{"formula": "C15H11CrNO3", "sg": "P-1", "xc": "r2SCAN+rVV10", "average Bader volume per N atom [Å³]": 15.8, "average Bader volume per H atom [Å³]": 5.8, "average Bader volume per Cr atom [Å³]": 9.0, "average Bader volume per C atom [Å³]": 10.4, "average Bader volume per O atom [Å³]": 19.0}
{"formula": "C14H28CoN2O12", "sg": "P-1", "xc": "r2SCAN+U+rVV10", "average Bader volume per N atom [Å³]": 12.6, "average Bader volume per H atom [Å³]": 3.5, "average Bader volume per Co atom [Å³]": 9.2, "average Bader volume per C atom [Å³]": 8.8, "average Bader volume per O atom [Å³]": 17.7}